| compound | space group | method | ΔHf [eV atom⁻¹] |
|---|---|---|---|
| trigonal Hf(SeO₃)₂ (hafnium(IV) selenite) | P3̄ | r2SCAN+D4 | -1.83 |